DFT results

Calculations on the etch step HCl(g) → Cl (on 1 Ti) + H (on 1 Si and 1 Ti) (HCl breaking its H-Cl bond) on bare C54-TiSi2(001) (surface unit cell of 1.57 nm²) with r2SCAN+rVV10 (remark: the surface is metastable, as it has a lower form) yield a zero-point energy correction to the activation barrier, relative to the adsorbed state of -0.03 eV, a ΔZPE‡ (separated reactants → TS) of 0.01 eV, a zero-point energy correction to the pre-reaction adsorption energy of 0.03 eV and a difference in zero-point vibrational energy between the product and the separated reactants of 0.03 eV.
Calculations on the reaction N-H* + HfCl4 → N-HfCl3* + HCl (first ligand exchange) on TiN(111), with a full layer of NH in the places of the next N (surface cell area 0.93 nm²) with r2SCAN+rVV10 yield a ΔZPE‡ (transition state minus adsorbed state) of -0.15 eV, a difference in zero-point energy between the transition state and the separated reactants of -0.12 eV, a ΔZPE_ads before reaction of 0.03 eV and a ΔZPE of reaction (separated reactants → separated products) of -0.10 eV.
With r2SCAN+rVV10, we obtain for the etch step (*N)2(*NH)SiCl + HF(g) → (*N)2(*NH)SiF + HCl(g) (HF replacing Cl) on NH2/NH-terminated β-Si3N4(0001) (6.0 NH2/nm², 6.0 NH/nm²) (1.50 nm² supercell) a ΔZPE‡ (relative to the adsorbed state) of -0.04 eV, a zero-point correction to the barrier measured from the separated reactants of 0.02 eV, a ZPE correction to E_ads (before reaction) of 0.06 eV and a ΔZPE of reaction (isolated reactants to isolated products) of -0.03 eV.
Calculations on the etch step (*NH)SiF3 + HF(g) + H2O(g) → *NH2 + H2O(g) + SiF4(g) (HF breaking the last Si-N back bond, with H2O as the proton's relay) on SiO2(101) surface in the α-cristobalite phase with a silanol number of 4.9 OH/nm² (single silanols) (1.63 nm² supercell) with r2SCAN+rVV10 yield a ΔZPE‡ (relative to the adsorbed state) of -0.05 eV, a zero-point correction to the barrier measured from the separated reactants of 0.14 eV, a ZPVE correction to ΔE_coads of the two molecules in the pre-reaction state of 0.19 eV and a ΔZPE of reaction (isolated reactants to isolated products) of 0.09 eV.
Calculations on the reaction SiH4(g) → SiH3* + H* (dissociative adsorption; SiH3 goes to the Ge atom and H to the Si atom) at neighbouring atoms of two dimers in one row (bare Si and bare Ge) on clean (001) surface of silicon with 2×1 periodicity (surface cell area 2.36 nm²) with r2SCAN+rVV10 yield a ΔZPE‡ (transition state minus adsorbed state) of -0.05 eV, a difference in zero-point energy between the transition state and the separated reactants of -0.01 eV and a ΔZPE_ads before reaction of 0.04 eV.
With r2SCAN+rVV10, we obtain for the reaction SiH2* → SiH* + H* (decomposition of an adsorbed fragment; the group's H moves to a surface Ge atom that is bonded to its site) bridging neighbouring atoms of two dimers in one row (Ge and Sn) on otherwise clean Ge(001)-2×1 (2.56 nm² cell) (remark: the surface rearranged as it relaxed) a ZPVE correction to the barrier height, referenced to the path's starting point of -0.06 eV.
Calculations on the etch step (*Si)SiBr3 + HF(g) + H2O(g) → *SiH + H2O(g) + SiBr3F(g) (HF breaking the last Si-Si back bond, with H2O as the proton's relay) on Si(111), with one H on each top Si atom (1.15 nm² cell) with r2SCAN+rVV10 (remark: the saddle covers only a later part of the step) yield a zero-point energy correction to the activation barrier, relative to the adsorbed state of -0.03 eV and a ΔZPE‡ (separated reactants → TS) of 0.12 eV.
Calculations on the reaction P (second layer) + Ge (top layer) → P (top layer) + Ge (second layer) (direct exchange between the top two layers; the two bonded atoms swap places directly, with no adatom or vacancy to help) on clean (001) surface of germanium with 2×1 periodicity (surface cell area 2.56 nm²) with r2SCAN+rVV10 (remark: its electronic state is in doubt) yield a zero-point correction to the activation barrier (from an intermediate) of -0.03 eV.
With r2SCAN+rVV10, we obtain for the reaction CH3* + H* → CH4(g) (recombinative desorption) at two bonded surface atoms (Ga-CH3 and N-H) on otherwise clean (10-10)-oriented GaN surface (surface cell area 1.32 nm²) a ZPE correction to the barrier of -0.15 eV and a ZPE contribution to the reaction energy, taken to the separated products of -0.07 eV.
Calculations on the reaction H2O(g) → OH* + H* (dissociative adsorption; OH goes to the Si atom and H to the C atom) at an atom of a step's edge and a top atom bonded to it (bare Si and bare C) on H-precovered 4H-SiC(000-1) surface with bilayer steps, bare only where the reaction needs open sites (surface cell area 2.62 nm²) with r2SCAN+rVV10 yield a ΔZPE‡ (transition state minus adsorbed state) of -0.10 eV, a difference in zero-point energy between the transition state and the separated reactants of 0.02 eV, a ΔZPE_ads before reaction of 0.12 eV and a zero-point vibrational contribution to the energy of reaction, with the separated reactants as the zero of energy and the product as the final state of 0.11 eV.
Calculations on the reaction C (adatom) + Ge (top layer) → C (top layer) + Ge (adatom) (an adatom's exchange into the top layer) on clean (001) surface of germanium with 2×1 periodicity (surface cell area 2.56 nm²) with r2SCAN+rVV10 yield a zero-point correction to the activation barrier (from an intermediate) of -0.02 eV and a ΔE_ZPE of the reaction of 0.01 eV.
With r2SCAN+rVV10, we obtain for the etch step *IrF3 + *F → IrF4(g) (the Ir is an adatom, and takes F from the terrace) on Ir(111) with 8.8×10¹⁴ cm⁻² F adsorbed on the terrace (surface unit cell of 1.02 nm²) a ΔZPE of the barrier of -0.02 eV.
With r2SCAN+rVV10, we obtain for the reaction SnCl2(g) + H* → SnHCl2* (insertion in a surface bond) at a surface Ge atom on hydrogen-terminated Ge(110) surface (surface cell area 1.36 nm²) a ΔZPE‡ (transition state minus adsorbed state) of -0.04 eV, a difference in zero-point energy between the transition state and the separated reactants of -0.04 eV, a ΔZPE_ads before reaction of 0.01 eV and a zero-point vibrational contribution to the energy of reaction, with the separated reactants as the zero of energy and the product as the final state of 0.02 eV.
With r2SCAN+rVV10, we obtain for the reaction O-Ti(OiPr)3* + H2O → O-Ti(OH)(OiPr)2* + iPrOH (co-reactant's ligand exchange; following O-H* + Ti(OiPr)4 → O-Ti(OiPr)3* + iPrOH; the grafted Ti is bonded to one O and one OH of the surface) on hydroxylated anatase TiO2(001) with 4.7 terminal OH/nm² (surface cell area 1.28 nm²) (remark: other bonds change too; the saddle covers only a later part of the step) a ΔZPE‡ (transition state minus adsorbed state) of -0.09 eV and a difference in zero-point energy between the transition state and the separated reactants of 0.02 eV.
With r2SCAN+rVV10, we obtain for the reaction H* + H* → H2(g) (recombinative desorption) at neighbouring atoms of two dimers in one row (Si-H and Si-H) on H-covered Si(001)-2×1, with one P atom in the nearest like top site that isn't bonded to the site (no H on P, 2.36 nm² cell) a ZPE correction to the barrier of -0.10 eV and a ZPE contribution to the reaction energy, taken to the separated products of -0.16 eV.
Calculations on the ligand transfer F* + Al(CH3)3 → CH3* + AlF(CH3)2, which hands CH3 to a top Hf atom (originally bonded to 6 F) on amorphous HfF4 model (surface unit cell of 1.39 nm²) with r2SCAN+rVV10 (remark: one site of one small amorphous model) yield a zero-point energy correction to the activation barrier, relative to the adsorbed state of -0.02 eV, a ΔZPE‡ (separated reactants → TS) of 0.09 eV, a zero-point energy correction to the pre-reaction adsorption energy of 0.11 eV and a ΔZPE of reaction (separated reactants → separated products) of -0.01 eV.
With r2SCAN+rVV10, we obtain for the etch step CH3Cl(g) → CH3 (on 1 Pt) + Cl (on 3 Pt) (CH3Cl breaking its C-Cl bond) on clean Pt(111) slab (surface unit cell of 1.07 nm²) (remark: its electronic state is in doubt) a zero-point energy correction to the activation barrier, relative to the adsorbed state of -0.08 eV, a ΔZPE‡ (separated reactants → TS) of -0.06 eV, a zero-point energy correction to the pre-reaction adsorption energy of 0.02 eV and a difference in zero-point vibrational energy between the product and the separated reactants of -0.02 eV.